| compound | symmetry | system | method | remark | result |
|---|---|---|---|---|---|
| As2 Ni1 Pd1 Y2 | Pmc2₁ | uniaxial strain ε = +1.6% along [010] | HSEsol | - | density of states within about 0.4 eV of the Fermi level 0.249 states/eV per atom |
| Sn3Si3P8 | Pm | - | DFT-PBEsol | - | theoretical band gap 0.0 eV |
| Mo1 Se4 Te2 W2 | P3m1 | -0.75% isotropic strain within the (0001) plane | SCAN | - | theoretical band gap 0.6 eV |
| Al4 Nb2 Nd1 | I4/mmm | - | DFT-PBEsol | doubtful | net magnetic moment 0.5 μB/atom |